Calculated properties

La2SSe2 [P-6m2]
functional: PET-MAD-S 1.6 (machine-learned potential)
formation energy: -2.1 eV per atom

potassium bismuthate [R-3]
functional: MACE-MPA-0 (machine-learned potential)
cell volume per atom: 18 Å³ per atom

As1 Ga3 P2 (11-20) surface [P3m1], 7.8 Å thick film
functional: DFT-LDA
electron affinity (EA): 4.3 eV

C3 N1 Ti4 [Pm-3m]
functional: AM05
computed bandgap energy: 0.0 eV

KTl2Bi3S6 [C2/m]
functional: LAK
remark: doubtful: it includes the strain energy of another functional's geometry
formation energy: -0.7 eV per atom

Mg4 S5 Zn1 [C2/m], V_Mg⁰ (site 1 of 2), 30-atom supercell, elemental reference states
functional: PBE+D3(BJ)
remark: doubtful: it includes the strain energy of another functional's geometry
energy of formation: 5.6 eV

In3 Sn1 [I4/mmm]
functional: PET-OMAD-S (machine-learned potential)
formation energy: 0.0 eV per atom

CuSnO2 [P4mm], sheet, 4 layers
functional: PBE+D3(BJ)
remark: doubtful
E_vac − E_F: 5.2 eV

Al1 B1 C1 O1 [P3m1], two-dimensional crystal, 3L
functional: DFT-LDA
remark: doubtful
ionization energy: 3.4 eV

Mg1 O3 Zn2 [Cm], Al_Zn (site 2 of 4), substituted fraction x = 1/12
functional: DFT (PBE)
unit cell dimension a: 10.84 Å
lattice parameter b: 3.274 Å
lattice parameter c: 9.199 Å
average of the 4 shortest interatomic distances from the doping site: 1.813 Å
relative variation of the volume per atom: -0.087 %

Ni1 Pt1 Si1 [F-43m]
functional: vdW-DF-C09
density of states N(E) averaged over approximately E_F ± 0.4 eV: 0.440 states/eV per atom

B2AlN3 [I-4m2]
functional: SCAN
remark: doubtful: it includes the strain energy of another functional's geometry
formation energy: -1.2 eV per atom